B2 ScPt (Pm-3m) by HSE06 => theoretical energy gap 0.0 eV [experiment: band gap = 0 eV (CsCl type, a metal, no gap)]
MgHg2SSe2 (Cmc21), (110) surface, 12.6 Å film by HSE12 => theoretical lowest direct bandgap 2.153 eV
Cs2InCrBr6 (Fm-3m, #225), neutral Va(Br) defect, supercell size: 30 atoms by PBEsol+DMFT (remark: not the ground state) => highest long-lived on-site d-electron moment in the paramagnetic (PM) phase 4.104 Bohr magnetons, max. d-shell μ_inst 4.178 Bohr magnetons
MnAgIn2Te4 (I-42m, #121), Ge(In) defect, 1-in-8 replacement by PBEsol+DMFT => highest long-lived on-site d-electron moment in the paramagnetic (PM) phase 3.972 Bohr magnetons, max. d-shell μ_inst 4.036 Bohr magnetons
K2CdSnS4 (I-42m, #121) by PBEsol => CBM effective mass 0.31 m_e
BaCoF6 (R-3m) by r2SCAN => ΔEf -2.8 eV/atom
Hf3Zr2N4 (C2/m), (110) surface, 12.1 Å film by TM (remark: doubtful: it includes the strain energy of another functional's geometry) => surface energy 3.0 J/m^2
ordered Sr0.5Ca0.5CuF4 (I-4, #82) by HSE06 => theoretical energy gap between occupied and unoccupied states 5.080 eV, largest local magnetic moment (spin contribution) 0.835 Bohr magnetons
K2AgAs (Cmcm), Mn substituting for Ag, 12.5% Mn by r2SCAN => total magnetization of the cell 4 Bohr magnetons, largest local magnetic moment (spin contribution) 3.893 Bohr magnetons
Mo2CoRh5 (Amm2, #38) by PBEsol+DMFT => highest long-lived on-site d-electron moment in the paramagnetic (PM) phase 0.454 Bohr magnetons, max. d-shell μ_inst 1.790 Bohr magnetons, QP mass enhancement 1.328
ordered Ga0.2Al0.8P0.4As0.6 (Imm2, #44) by r2SCAN => ΔEf -0.6 eV/atom
CaP3 (C2/m), (100) surface, 7.9 Å film by HSE06 => theoretical lowest direct bandgap 0.445 eV